DFT results

Task: estimate the DD-RSH-CAM result for Cr_Mo in alpha-molybdenum ditelluride (remark: this charge state isn't settled).
Answer: nearest-neighbour distance dNN of Cr (neighbour: Te), charge 0 2.70 Å, displacement of Cr from the lattice site in charge state 0 0.07 Å, nearest-neighbour distance dNN of Cr (neighbour: Te), charge -1 2.70 Å, displacement of Cr from the lattice site in charge state -1 0.09 Å, nearest-neighbour distance dNN of Cr (neighbour: Te), charge -2 2.70 Å and displacement of Cr from the lattice site in charge state -2 0.16 Å

Task: estimate the r²SCAN+rVV10 result for Cr_Mg in magnesium cadmium telluride Mg₃CdTe₄ [P4̄3m] (ordered alloy).
Answer: nearest-neighbour distance dNN of Cr (neighbour: Te), charge -1 2.76 Å and displacement of Cr from the lattice site in charge state -1 0.02 Å